Formula & Space group & Case & Functional & Result \\
\hline
Ag$_{3}$PSe$_{4}$ & Pmn2$_{1}$, no. 31 & Te atom occupying a P lattice site (TeP), 1-in-4 replacement & MACE-MPA-0 (machine-learned potential) & substitution energy E$_{sub}$ 0.82 eV \\
TiPt & P4/mmm, no. 123 & neutral O in an interstitial position (O$_\text{i}$), supercell of 32 atoms & AM05 & N(E) within ~0.4 eV of E$_{F}$ 0.955 states/eV per atom \\